| formula | symmetry | system | method | remark | result |
|---|---|---|---|---|---|
| single layer of Ga2S3 adopting an α-In2Se3-type lattice | - | biaxial strain: -4%, starting geometry for relaxation: polar, metal coordination: 4 (bottom), 6 (top) | PBEsol with spin-orbit coupling | not checked against measurements | VBM vs. upper vacuum level (at 0.22 of Γ→M) -6.437 eV; vacuum-aligned CBM at M (top-side vacuum reference) -4.897 eV |
| the reaction CH2* → CH* + H* on Si-terminated Mo3Si(110) | - | - | optB88-vdW//rev-vdW-DF2 | the same calculation in rev-vdW-DF2 missed its lab check | reaction barrier measured from the adsorbed reactant 0.54 eV |
| a-Si3N4 with an areal density of 4.3 per nm² for NH2 and 4.3 per nm² for NH | - | (cyclopentadienyl)tris(dimethylamido)hafnium adsorbed on a full inhibitor layer of 2,2,6,6-tetramethyl-3,5-heptanedione (enol) (bound by Hthd + NH2* → C11H19O2* + NH3; 1.7 per nm²), A = 1.16 nm² per cell | transition-state theory on HSE06-D3(BJ)//r2SCAN+rVV10 | not checked against measurements; one patch of a glass that a learned potential made; the slab has a lower form; with estimated vibrations | log10 of the rate coefficient for molecular desorption in s⁻¹ at 150 °C 11.5; log10 of the rate coefficient for molecular desorption in s⁻¹ at 250 °C 13.0 |
| tetragonal (P42/nmc) ZrO2 with Y on 6.25% of the cation sites, Ge on 3.12% of the cation sites and compensating vacancies on 1.56% of the O sites | - | stress-free, one quasi-random Zr29Y2GeO63 cell | r2SCAN+rVV10 | - | average Bader charge of Y 2.27 e; average Bader charge of Zr 2.69 e; average Bader charge of Ge 2.49 e; average Bader charge of O -1.35 e |
| polar o-HfO2 with 6.25% of the cations replaced by Ce | - | epitaxial constraint: polar phase (111), biaxial strain -2%, orientation of lowest energy for this phase, 1 SQS, Hf30Ce2O64 | GGA-PBEsol | not checked against measurements | shortest edge length of the pseudo-cubic unit cell 5.022 Å; bpc (apc ≤ bpc ≤ cpc) 5.040 Å; longest pseudocubic lattice parameter 5.197 Å |
| amorphous Si28B24N54C8H10 cell representing SiBCN with 8 at.% H | - | reaction B-C + H2 → B-H + H-C of one molecule with one B-C bond, single site selected for low ETS, d(B–C) = 1.64 Å, attacked B bonded to 1 N + 2 C, leaving C to 2 B + 2 Si at θ = 91°, 117°, 121° from this bond | PBE0-D3(BJ) on r2SCAN+rVV10 geometries | the glass is a bond-switching model; this glass's gap and easiest reactions may be those of defects | calculated Eg(Γ) before the molecule arrives 3.82 eV; calculated Γ-point band gap of the supercell in the pre-reaction complex 3.82 eV; calculated Γ-point band gap of the cell at the transition state 3.81 eV; calculated Γ-point band gap of the product supercell 3.75 eV |
| 180° domain wall on the (100) plane of Pca2_1 Hf0.5Zr0.5O2 | - | with the tetragonal pattern reversed and the polar layers in register, cations ordered in planes that alternate along b | r2SCAN+rVV10 | - | average bond length of Zr in the domain interior 2.159 Å; average bond length of Hf in the domain interior 2.144 Å; mean Zr bond length at the domain wall 2.181 Å; mean Hf bond length at the domain wall 2.147 Å; mean hafnium bond length at the transition state of the moving domain wall 2.140 Å; mean zirconium bond length at the transition state of the moving domain wall 2.166 Å |
| 3C-CSi | - | F_C, F relaxes away from the ideal site, net defect charge +1, phonon scattering by carriers not included | r2SCAN + T-matrix and Boltzmann transport | this method missed its lab check on dopants that give free carriers; the defect's scattering is probably a little low; may not be converged in the phonon mesh; rough, as it's largely extrapolated to long waves; its structure depends on the supercell's size | lattice thermal conductivity at 300 K for a defect concentration of 1 × 10²¹ cm⁻³ 85.8 W/m-K |
| SiI2N(CH3)2* → SiIN(CH3)2* + I* on the Si-terminated TaSi2(10-12) surface | - | - | harmonic transition-state theory on rev-vdW-DF2 | this method missed its lab check on barriers; the surface itself rearranges | log10 of the reverse rate constant in s⁻¹ at 300 °C, per site at unit coverages 3.8 |
| reaction Me-amd* + O* → CH3NC(CH3)NCH2* + OH* on Ni(111) | - | Me-amd: N,N'-dimethylacetamidinate | RPBE//rev-vdW-DF2 | - | activation barrier with respect to the separately adsorbed reactants 1.50 eV |
| same-plane divacancy V_2Se in freestanding 1L-GeSe (puckered phase) | - | - | HSE | - | most stable charge state for EF at midgap 0.00 e; highest accessible stable charge state q 1 e; lowest thermodynamically stable charge state -2 e |
| MoSi2 | I4/mmm, tetragonal | suspended 0.44 nm diameter [001]-oriented nanowire, wire stoichiometry Mo3Si6, 9 atoms in the 1D unit cell | r²SCAN | partly reconstructed from the ideal cut; magnetic here, unlike the bulk, perhaps spuriously; another spin state competes | N(EF) 0.204 states/(eV atom) |
| hydroxylated α-cristobalite SiO2(101) (single silanols, 4.9 OH/nm²) | - | O atom (in C8H19MoN2O; bonded to H and Mo; accepting an H bond from O) of the adsorbed product of the step O-Mo(NtBu)2(NMe2)* + H2O → O-Mo(NtBu)2(OH)* + HNMe2 (earlier: Mo(NtBu)2(NMe2)2 binds at O-H and loses NMe2 as HNMe2), adsorbate coverage of 0.61 per nm² | PBEsol ΔSCF on r2SCAN+rVV10 geometries | not checked against measurements; the product may have lower forms | EB(O 1s) − EB(O 1s of O bonded to 2 H in gas-phase H2O) -2.14 eV |
| clean Ru(10-10) surface | - | reaction aniline → C6H6N* + H* (by C-H scission), A = 0.92 nm² per cell | optB88-vdW//r2SCAN+rVV10 | r2SCAN+rVV10 missed its lab check on barriers; its electronic state is in doubt; r2SCAN+rVV10's magnetism here may be an artefact | transition-state energy relative to the adsorbed state 0.36 eV; ΔE‡ relative to the separated reactants -2.25 eV |
| organosilicate glass (SiCOH) with CH3/Si = 1 (Si22C22O33H66 model) | - | reaction Si-O + H2 → Si-H + H-O of one molecule with one Si-O bond, scissile bond of 1.64 Å chosen to give a low-energy transition structure, attacked Si center bearing 2 O and 2 C, departing O 2-fold coordinated by Si with a bond angle of 137° | r2SCAN+rVV10 | this method missed its lab check on reaction energies; the glass is a bond-switching model | ΔGr (T = 25 °C, pi = 1 bar for every gas) 1.88 eV; ΔGr (T = 400 °C, pi = 1 bar for every gas) 2.36 eV; ΔGr (T = 900 °C, pi = 1 bar for every gas) 2.98 eV |
| bond-breaking step that turns adsorbed Ti(NH3)F4 into adsorbed Ti(NH3)F3 plus fluorine adatom on N/Ti-terminated TiN(100) | - | - | optB88-vdW//rev-vdW-DF2 | the same calculation in rev-vdW-DF2 missed its lab check | reaction barrier measured from the adsorbed reactant 1.48 eV |